Simulation summary

InCdGeAsSeCl₂ [P-3m1, #164] was studied in r2SCAN, where its shear modulus G equals 11 GPa and its Young's modulus (Y) equals 27 GPa.
AlAgO₂ [Pna2₁, #33] was studied in r2SCAN+rVV10, where its shear modulus G equals 31 GPa and its Young's modulus (Y) equals 87 GPa.
Within r2SCAN+U+rVV10, MoSnO₂F₆ [Amm2, #38] is found to have a shear modulus G of 43 GPa and a Young's modulus (Y) of 103 GPa.
Within PBEsol, CaRh2Si2 [I4/mmm] is found to have a shear modulus G of 82 GPa and a Young's modulus (Y) of 205 GPa.
NbTa₂B₃O₁₂ [I4₁/amd, #141] was studied in r2SCAN, where its shear modulus G equals 167 GPa and its Young's modulus (Y) equals 421 GPa.
Within r2SCAN+U, MnCo₂NiAg₄O₈ [P312, #149] is found to have a shear modulus G of 51 GPa and a Young's modulus (Y) of 138 GPa.
Within r2SCAN, WLiN₂ [P6₃/mmc, #194] is found to have a shear modulus G of 92 GPa and a Young's modulus (Y) of 236 GPa.
Within r2SCAN+rVV10, ZnCu₂I₄ [I-42m, #121] is found to have a shear modulus G of 13 GPa and a Young's modulus (Y) of 34 GPa.